Computed values

At the PBE level, SnPS3 in Pc shows a net spin moment of 0.00 μB per atom.
According to r2SCAN+U+rVV10, Fe(OH)Cl in Cmc2_1 has a net spin moment of 0.00 μB per atom.
According to r2SCAN+rVV10, manganous oxide in I-4m2 has a net spin moment of 0.00 μB per atom.
At the r2SCAN+rVV10 level, ZnF2 in Pa-3 shows a net spin moment of 0.00 μB per atom.